* trigonal NiCo2PdGe2 (space group P3m1, #156), (11-20) slab, 6.0 Å slab: HISS density of states within about 0.2 eV of the Fermi level 0.257 states/eV per atom, spin polarisation near the Fermi level -2.93 %, largest spin moment on one atom 1.931 μB
* AuTa, (101) surface slab, thickness ≈ 8 Å, indexed as {221} in the underlying cubic cell, Hg substituted for the outermost Au: DFT-PBEsol density of states within about 0.2 eV of the Fermi level 0.733 states/eV per atom
* heazlewoodite-type Ni3Se2, (10-10) slab, 6.9 Å slab: HSEsol density of states within about 0.2 eV of the Fermi level 0.281 states/eV per atom
* tetragonal CuZr4Mg (space group P4/mmm, #123), (110) slab, 8.8 Å slab: DFT-r2SCAN (remark: doubtful: the average over energy may be far from the value at the Fermi level itself, and can even change the other way) density of states within about 0.2 eV of the Fermi level 1.024 states/eV per atom